Calculated properties

GaP, sulfur incorporated on the phosphorus sublattice paired with sulfur incorporated on the phosphorus sublattice, charge +1, spin 1/2, about C2v symmetry, nucleus: P with 4 Ga at 2.36 Å, 5.97 Å from the atom with the most spin, mean of 4 alike / PBEsol on HSE06 geometries (remark: this charge is never the stable one; the isotropic part lacks core polarization; in a test radical the isotropic part was over 25% off the all-electron value) / isotropic ³¹P hyperfine coupling constant 44.3 MHz / ³¹P anisotropic hyperfine coupling constant b (A∥ = a + 2b) 2.02 MHz
HNMe2 adsorbed on bare Au(111), coverage 0.86 per nm², intact / vdW-DF2 (remark: the same calculation in r2SCAN+rVV10 missed its lab check; the real surface's reconstruction is left out) / adsorption energy, defined as E(adsorbate/surface) − E(surface) − E(free adsorbate) -0.73 eV
Ca/Sn co-substituted GaN in the layered hexagonal phase, kept flat, with cation-site fractions of 4.17% and 4.17%, respectively, stress-free, one quasi-random Ga44Ca2Sn2N48 cell / r²SCAN+rVV10 / cell volume normalized per cation site 22.80 Å3 / lattice parameter ratio c/a 1.404
indium zinc oxide (amorphous, 2 In per 1 Zn), O atom (bonded to 3 In; 3.34 Å from the defect) at an O vacancy with one H 3.1 Å away (charge -1; as H on metal; the missing O was bonded to 3 In; the metals nearest to the vacant site are In at 1.5 Å, In at 2.1 Å, In at 2.4 Å, Zn at 2.4 Å and In at 3.6 Å) / DFT (r2SCAN) (remark: such values missed their lab check; a learned potential made the glass; it may ionize in a larger cell; metals trap two of the electrons, and in HSE06 such forms are almost never as stable as charge +1; includes a lasting rearrangement of the glass) / C_Q (e²qQ/h) of ¹⁷O 3.85 MHz / quadrupolar asymmetry 0.55